- Ag2CdGeCl6 (R3): r2SCAN+rVV10 nearest neighbours (Cd–Cl) 2.59 Å, nearest neighbours (Ge–Cl) 2.61 Å, nearest neighbours (Ag–Cl) 2.62 Å
- Rb3Y2PuTe6 (C2/m): r2SCAN+rVV10 nearest neighbours (Y–Te) 3.11 Å, nearest neighbours (Pu–Te) 3.15 Å, nearest neighbours (Rb–Te) 3.59 Å
- MgZr4Co2In4 (P2/m): r²SCAN nearest neighbours (Co–Co) 2.58 Å, nearest neighbours (Zr–Co) 2.58 Å, nearest neighbours (Co–In) 2.80 Å, nearest neighbours (Mg–In) 2.87 Å
- Hf2InAl (P4/mmm): r²SCAN nearest neighbours (Hf–Hf) 3.04 Å, nearest neighbours (In–Al) 3.04 Å